Computed values

At the rMS-RPBEl level, MgAg2ZrSe4 in I-4 (+3.6% biaxial strain in the (001) plane, other dimensions held) shows a mh* (harmonic average over directions) of 1.218 mₑ.
According to rev-vdW-DF2, ScGe2SbTe5 in P3m1 has a mh* (harmonic average over directions) of 0.121 mₑ.
At the PBEsol level, Cu2CaGeTe4 in I-42m (remark: doubtful) shows a mh* (harmonic average over directions) of 0.469 mₑ.
At the optB88-vdW level, C6H7N3O3 in P21/c ((001)-plane biaxial strain: +1.6%) shows a mh* (harmonic average over directions) of 5.357 mₑ.
At the rMS-RPBEl level, CdIn2SiO6 in R3 (+1.5% uniaxial deformation along [0001]) (remark: doubtful) shows a mh* (harmonic average over directions) of 2.435 mₑ.
At the WC level, Sr2AgO2I in R-3m shows a mh* (harmonic average over directions) of 0.645 mₑ.
At the HSE06+D3 level, SeOH2 in Pca21 (at 3 GPa) (remark: doubtful) shows a mh* (harmonic average over directions) of 1.696 mₑ.
According to r2SCAN, K2NiF4-type Ca2SiO4 in I4/mmm has a mh* (harmonic average over directions) of 1.080 mₑ.